Computed values

At the r2SCAN level, germanium(II) selenide (space group P63/mmc, #194) (P = 0.5 GPa) shows a lattice constant a of 3.880 Å, a lattice constant c of 6.919 Å, a density of 5.582 g/cm³, a mean distance to the nearest neighbour of 2.830 Å, a shortest distance from Ge to its first shell of neighbours of 2.830 Å and a longest distance from Ge to its first shell of neighbours of 2.830 Å. As measured, GeSe (orthorhombic, Pnma) at ambient pressure has a density of 5.6 g/cm³ (298 K).

At the LDA level, the Pu-Mg compound PuMg2 (space group Fd-3m, #227) shows an energy of formation of 0.2 eV per atom.